First-principles data

r²SCAN predicts that Fe5Ni (Cmmm, No. 65) has a bulk modulus K of 185 GPa.
r²SCAN gives Ca2Pt6GaB (R-3m, No. 166) an average Bader charge of Ca of 1.45 e, an average Bader charge of Pt of -0.65 e, an average Bader charge of Ga of 0.60 e and an average Bader charge of B of 0.37 e.
r2SCAN+rVV10 gives LiPuBr4 (P2/m, No. 10) an atomic volume of 30.4 Å³/atom.
r²SCAN predicts that Sc3Ru3SiAs2 (P-62m, No. 189) has a ⟨ε_2^inter⟩ (800–2500 nm) of 8.9.